Simulation summary

compound & case & functional & remark & result \\
\hline
Mo(110) at a terrace loading of 3.6 Cl/nm² & etch step *MoCl + *Cl → MoCl2(g) (the Mo is an adatom, and takes Cl from the terrace), 1.12 nm² cell & transition-state theory on RPBE//r²SCAN+rVV10 & not checked against measurements; a higher saddle may lie on the way; the products lie above the transition state & log10(k [s⁻¹]) of the activated step at 25 °C 8.6; log10(k [s⁻¹]) of the activated step at 250 °C 10.5; log10(k [s⁻¹]) of the activated step at 600 °C 11.5 \\
α-cristobalite SiO$_2$(101) surface with 4.9 single silanol groups per nm² & band of the Si-O stretch of O bonded to Hf and Si (mixed with the Hf-O stretch of O bonded to Hf and Si; one mode per cell) at the reacting site after the step O-HfCl3* + H2 → O-HfHCl2* + HCl (earlier: HfCl4 binds at O-H and loses Cl as HCl), 1.6 nm² cell & DFT (PBEsol) & such values missed their lab check in r2SCAN+rVV10; the product may have lower forms & harmonic frequency 1002 1/cm \\
arsenic at the coincidence-lattice interface of copper (111) with the nitrogen-terminated (111) face of TiN & one solute atom per 0.66 nm², matched at 4:3 surface cells, rotated by 30°, TiN strained by -2.4% and -2.4% & r2SCAN meta-GGA & not checked against measurements; an idealized interface, with no sites tried inside the TiN & fracture-surface segregation energy of a solute from a substitutional site in bulk Cu to the TiN fracture surface, negative if bound -1.47 eV \\
CH$_3$CH$_2$O on Cl-precovered Ir(111) (7.8 Cl/nm²) & 1.03 nm² cell & rev-vdW-DF2 & the layer rearranges into a higher form than its reference, and a lower one may exist; the search may have missed a lower arrangement of the layer & q$_{ads}$ (Bader) -0.26 e; work function shift upon adsorption -0.39 eV; upper end of the adsorbate's harmonic vibrational spectrum 3038 1/cm \\